Calculations on an O atom (bonded to 1 In and 3 Zn; 2.93 Å from the defect) at an O vacancy (charge 0; the missing O was bonded to 1 In, 2 Ga and 1 Zn; nearest metals Ga at 1.6 Å, In at 1.7 Å, Ga at 2.1 Å, Zn at 2.5 Å and Zn at 3.6 Å) in amorphous InGaZnO_x (In/Ga/Zn molar ratio 1/2/1) with DFT (r2SCAN) (remark: not checked against measurements; a learned potential made the glass; with the core hole its sign may differ) yield an initial-state contribution to the O 1s binding energy shift from the average over O atoms in the defect-free film of -0.20 eV and an initial-state O 1s core-level shift (CLS) from the same atom's binding energy in the pristine structure of -0.09 eV.
With RPBE//rev-vdW-DF2, we obtain for the RhCl(PF₃)₂* + Si* → Rh(PF₃)₂* + SiCl* step on the (111) surface of Rh (remark: the saddle is only one stage's, and another may be higher; DFT didn't follow the whole path) a transition-state energy relative to the separately adsorbed reactants of 0.21 eV.
Calculations on gaseous GeCl(OH)3⁺ (doublet, cation of: chlorotrihydroxygermane) with ωB97X-D3(BJ) yield a lowest integrated spin density on one hydroxyl ligand (Hirshfeld partitioning) of 0.00 and a highest hydroxo-ligand spin population (Hirshfeld) of 0.50.
With RPBE, we obtain for an ordered alloy with Y substituting for 1 of 8 Ga atoms in gallium arsenide in F-43m (Ga$_7$YAs$_8$ (F-43m), uncharged cell, stretched in the [111] direction with all other strains free to relax) a true stress at 1% tensile strain of 0.74 GPa, a true stress at 2.5% tensile strain of 1.85 GPa, a true stress at 5% tensile strain of 3.56 GPa, a true stress at 7.5% tensile strain of 5.02 GPa, a true stress at 10% tensile strain of 6.01 GPa and a true stress at 11.2% tensile strain of 6.20 GPa.
Calculations on a single adatom of Y on a one-layer-thick MoS$_2$ sheet with r2SCAN+rVV10 (remark: this method missed its lab check on metal adatoms) yield an energy of adsorption from the free atom (negative for stable adsorption) of -2.577 eV.
With HSE06 ΔSCF on r2SCAN geometries, we obtain for a Ga atom (neighbours O at 1.82, 1.84, 1.86 and 1.91 Å; nearest metal Ga at 2.97 Å; 2.85 Å from the defect) at an O vacancy (charge +2; the missing O was bonded to 3 Ga; nearest metals Ga at 2.6 Å, Ga at 2.8 Å, Ga at 2.8 Å, Ga at 3.0 Å and Ga at 3.2 Å) in glassy Ga$_2$O$_3$ (remark: not checked against measurements; a learned potential made the glass; without the cell's charged background, about 0.2 eV higher per unit of positive charge) a Ga 2p core-level binding energy shift relative to the Ga average in the defect-free film of 0.62 eV.
Calculations on the reaction N-H* + RuO4 → N-RuO3(OH)* on NH$_2$-terminated α-cristobalite SiO$_2$(101) (4.9 NH$_2$/nm²) (supercell area of 1.63 nm²) with r2SCAN+rVV10 (remark: this method missed its lab check on barriers; the slab has a lower form; the surface is metastable, as it has a lower form) yield a reaction barrier from the adsorbed state of 1.43 eV and an apparent activation energy relative to the separated reactants of 0.93 eV.
Calculations on the SiBr⁻ + H dissociation channel of electron attachment to an isolated SiHBr molecule with PBE0-D3(BJ)//ωB97X-D3(BJ) (remark: not checked against measurements) yield a thermodynamic threshold (T = 0 K) of 1.50 eV.
With PBE0-D3(BJ)//ωB97X-D3(BJ), we obtain for the gas-phase reaction e + B(OH) → B⁺ + OH + 2e (remark: not checked against measurements) a thermodynamic threshold (T = 0 K) of 15.31 eV.
With DD-RSH-CAM, we obtain for the tungsten interstitial in B-tantalum pentoxide (remark: a lower state may be missing; spin-orbit coupling matters here, and is left out; less sure for a partly filled d or f shell; a charge may not be stable; this method missed its lab check) a (+4/+5) CTL above the VBM of 3.58 eV, a (+4/+5) CTL below the CBM of 2.07 eV, a (+3/+4) CTL above the VBM of 3.76 eV, a (+3/+4) CTL below the CBM of 1.89 eV, a (+2/+3) CTL above the VBM of 4.11 eV and a (+2/+3) CTL below the CBM of 1.54 eV.
With r2SCAN+rVV10, we obtain for NH on an amorphous Al$_2$O$_3$ film surface with [OH] = 7.2 nm⁻² (molecular adsorption, coverage 0.90 nm⁻²) (remark: one small patch, and a learned potential made the glass; the surface is metastable, as it has a lower form; at best metastable, as a reacted form is lower in r2SCAN+rVV10; a bond of the surface opens) a total Bader charge summed over the adsorbate atoms, net of nuclear charge of -0.63 e, a ΔE$_{vac}$ on adsorption of 0.17 eV and an absolute net spin population of the adsorbate from Hirshfeld analysis of 0.00 Bohr magnetons.
With DFT (r2SCAN), we obtain for an O atom (bonded to 2 In, 1 Ga and 1 Zn; 3.87 Å from the defect) at interstitial H (charge -1; as a hydroxyl; nearest metals Zn at 2.4 Å, Zn at 2.5 Å, In at 2.6 Å, In at 2.6 Å and In at 2.7 Å) in amorphous InGaZnO_x (In/Ga/Zn molar ratio 2/1/3) (remark: such values missed their lab check; a learned potential made the glass; metals trap two of the electrons, and in HSE06 such forms are almost never as stable as charge +1; includes a lasting rearrangement of the glass) a ¹⁷O QCC (C_Q) of -1.20 MHz and a η$_Q$ of 0.55.
Calculations on the D023 Al3Zr(114) / 7.7 F atoms per nm² / D023 Al3Zr(114) junction (stack given from the bottom upwards, close-packed rows parallel, two leads in alignment) with RPBE (remark: the same calculation in r2SCAN missed its lab check; an idealized interface; the parted faces rebuild) yield an interface-stack work of separation, weakest plane of 1.01 J m-2.
With r2SCAN-D4//ωB97X-D3(BJ), we obtain for gaseous AlCpMe2 (name: (cyclopentadienyl)dimethylaluminium) (remark: not checked against measurements) an ionization energy without geometry relaxation of 7.77 eV and an adiabatic ionization energy (AIE) of 7.69 eV.
With detailed balance with unit sticking on r2SCAN+rVV10//rev-vdW-DF2, we obtain for Al(C$_2$H$_5$)$_2$(acetylacetonate) adsorbed on Al/Co-terminated CoAl(110) (acac: acetylacetonate) (remark: the same calculation in rev-vdW-DF2 missed its lab check on binding energies; the program warned about an electronic state; the slab's lower magnetic state isn't used) a common logarithm of the desorption rate coefficient k$_{des}$ in s⁻¹ at 200 °C of -2.5, a common logarithm of the desorption rate coefficient k$_{des}$ in s⁻¹ at 300 °C of 1.7 and a common logarithm of the desorption rate coefficient k$_{des}$ in s⁻¹ at 400 °C of 4.5.
With r2SCAN molecular dynamics, we obtain for one impact of a neutral 25 eV Ar atom on F-passivated 2×1 Si(100) surface with each dimer atom capped by a single F (incident along the normal, aimed at a point 0.1 Å from the highest atom, which is F, on a line that passes 0.11 Å from F 1.5 Å above the top and 0.60 Å from Si at the top, slab at 0 K, depths below the host's highest atom, negative above it) (remark: one trajectory, not a mean) a potential energy change at 1.2 fs of -0.01 eV, a potential energy change at 7.1 fs of 0.14 eV, a potential energy change at 13.1 fs of 2.06 eV, a potential energy change at 19.9 fs of 10.45 eV, a potential energy change at 21.6 fs of 11.56 eV and a potential energy change at 47 fs of 6.08 eV.